Calculated properties

diamond cubic Si (space group Fd-3m), Hf in an interstitial position (Hf_i), charge 0, spin 1, about C3v symmetry, nucleus: Si with 4 Si at 2.31 to 2.46 Å and 1 Hf at 2.52 Å, 2.52 Å from the atom with the most spin, mean of 3 alike by PBEsol on HSE06 geometries (remark: the ground state is unsure; sensitive to the k-mesh; the isotropic part lacks core polarization) → Fermi-contact hyperfine coupling a for silicon-29 -18.9 MHz, anisotropic ²⁹Si hyperfine constant b (A∥ = a + 2b) -0.33 MHz